1. vanadium zinc carbide (V6Zn2C) (No. 139): r²SCAN N(E) within ~0.2 eV of EF 0.597 states/eV per atom, G_VRH 84.26 GPa, modulus of elasticity (Hill average) 220.7 GPa, Poisson's ratio (Voigt–Reuss–Hill average) 0.310, polycrystalline longitudinal sound velocity 6.832 km/s, shear sound speed (polycrystalline) 3.587 km/s
2. intermetallic MoNiCu (No. 187): SevenNet-0 (machine-learned potential) G_VRH 60.61 GPa, modulus of elasticity (Hill average) 165.8 GPa, stiffness matrix element C11 269.2 GPa, stiffness matrix element C12 155.9 GPa, stiffness matrix element C13 157.2 GPa, stiffness matrix element C33 446.6 GPa
3. cesium rubidium palladium hydride (Cs3RbPd2H8) (No. 81): r²SCAN ρ 3.532 g/cm^3, nearest-neighbor distance averaged over all atoms 2.060 angstrom, lattice constant a 6.127 angstrom, c-axis lattice parameter 8.830 angstrom, average distance from Cs to its 8 nearest neighbors 3.149 angstrom, average distance from Rb to its 8 nearest neighbors 3.058 angstrom
4. intermetallic VZn5 (No. 65): PBEsol B0 118 GPa
5. Hg4SiGe3Te4 (No. 156), -2.25% biaxial strain parallel to (0001): HSE06 (remark: doubtful) energy relative to the unstrained structure 3.160 meV atom⁻¹
6. AgNiIn3 (P3m1): PBEsol in-plane ρλ product 14.82 10⁻¹⁶ Ω m², (ρλ)_c 20.74 10⁻¹⁶ Ω m², Poisson's ratio (Voigt–Reuss–Hill average) 0.322, polycrystalline longitudinal sound velocity 3.906 km/s, shear sound speed (polycrystalline) 2.001 km/s, θD from elastic constants 248.1 K
7. Ca2PdCuP2 (P-6m2): vdW-DF-cx N(E) within ~0.2 eV of EF 0.276 states/eV per atom
8. InBi2Te2Se2Cl (No. 8): PBEsol (remark: doubtful: the cell and its end members may not have kept one structure) enthalpy of mixing ΔH_mix from the C2/m end members Bi2InSe4Cl and Bi2InTe4Cl 17.81 meV atom⁻¹
9. face-centered cubic Au, -1.5% biaxial strain parallel to (111): r²SCAN lattice constant a 4.116 angstrom, ρ 18.78 g/cm^3, nearest-neighbor distance averaged over all atoms 2.872 angstrom, distance from gold to the closest atom in its first coordination shell 2.872 angstrom, distance from gold to the furthest atom in its first coordination sphere 2.949 angstrom [measured: unstrained Au (Fm-3m): density 19.3 g/cm³ (pure); unstrained Au (fcc, Fm-3m): a = 4.079 Å (298 K, X-ray diffraction)]
10. Y2SeO5 (No. 39): rVV10 (remark: without LO-TO splitting) highest-frequency Γ mode without LO–TO splitting 762 cm^-1
11. intermetallic TaNbWRu (No. 99): PBEsol direction-averaged ρλ 16.02 10⁻¹⁶ Ω m², in-plane ρλ product 15.44 10⁻¹⁶ Ω m², (ρλ)_c 17.34 10⁻¹⁶ Ω m², Poisson's ratio (Voigt–Reuss–Hill average) 0.327, polycrystalline longitudinal sound velocity 5.238 km/s, shear sound speed (polycrystalline) 2.655 km/s
12. orthorhombic NiGe, under uniaxial strain of +1.5% in the [010] direction: r²SCAN electron-phonon coupling constant λ 0.218, electron mean free path at 300 K 13.10 nm
13. rubidium potassium tantalum selenide (RbK2TaSe4) (No. 121): r²SCAN harmonic average of the effective mass of holes over crystal directions 1.385 m_e, ω_max(Γ) of the simulation cell 273.4 cm^-1
14. RaAuOF (P4/nmm): PBEsol (remark: without LO-TO splitting) highest-frequency Γ mode without LO–TO splitting 340 cm^-1
15. Hf2TiNbGe2 (P-4m2): PBEsol (remark: without LO-TO splitting) highest-frequency Γ mode without LO–TO splitting 331 cm^-1
16. Hf4C3N (No. 221): BEEF-vdW N(E) within ~0.2 eV of EF 0.180 states/eV per atom